Calculated properties

Y<sub>2</sub>ThIr(031) surface in Pnma, No. 62
functional: r²SCAN
surface energy: 1.07 J/m2

Ca<sub>3</sub>Pd<sub>2</sub> in R-3, No. 148
functional: r²SCAN+rVV10
shear modulus: 20 GPa
Young's modulus: 53 GPa

Hf<sub>3</sub>GeO<sub>8</sub> in I-42m, No. 121, face: (0 0 1)
functional: r²SCAN+rVV10
surface energy of the lowest termination of (001): 1.56 J/m²

Sr<sub>3</sub>Ir(041) surface in Cmcm, No. 63
functional: vdW-DF-cx
surface energy: 0.45 J/m2